Simulation summary

Q: What does r2SCAN ΔSCF on r2SCAN+rVV10 geometries give for a surface Mo atom (bonded to O and 10 Mo, and to 2 F of the adsorbate; 1.1 Å below the adsorbate-free surface's top heavy atom) beside intact adsorbed MoF6 on O(2×1)/Mo(110) with threefold-hollow adsorption at θ_O = 0.5 (at a coverage of 0.89/nm²) (remark: its lab check passed, but had no case like this; partly dissociated, with a bond stretched by over 18%; at best metastable, as a reacted form is lower; a bond of the surface opens)?
A: The core-level Mo 3d5/2 binding energy (from the Fermi level, calibrated to one measured line) is 228.38 eV, the core-level Mo 3d5/2 binding-energy shift (relative to the substrate's own line) is 0.49 eV, the initial-state part of the Mo 3d5/2 shift (relative to the substrate's own line) is 0.58 eV and the final-state (screening) part of the Mo 3d5/2 shift (relative to the substrate's own line) is -0.09 eV.